Sr3Ti2VO8 in P-3m1, #164 by r²SCAN+U → paramagnetic Curie–Weiss temperature -44 K
Ra2VF6 in P2_1/c, #14 by r²SCAN+U → paramagnetic Curie–Weiss temperature -0.67 K